Formula, Space group, Method, 400–700 nm absorption cross section per volume of a sphere in water in the small-particle limit [μm²/μm³], 700–1350 nm absorption cross section per volume of a sphere in water in the small-particle limit [μm²/μm³]
Ga2Pd5Zr, "I4/mmm, No. 139", r2SCAN, 9.0, 5.0
Fe2IrMn, "P4/mmm, No. 123", r2SCAN, 8.1, 2.6
Nb5PtTi6, "Immm, No. 71", r2SCAN, 14, 4.1
Fe2Ni9Rh, P4/mmm, r2SCAN, 11, 3.6
Mn3Pt, "P63/mmc, No. 194", r2SCAN, 12, 5.0
Au2Ga2Zn, "P63/mmc, No. 194", r2SCAN, 12, 4.3
Ga2Rh3Y, "P6/mmm, No. 191", r2SCAN, 21, 4.1
CuSe2Te2, "C2/c, No. 15", r2SCAN+rVV10, 12, 4.7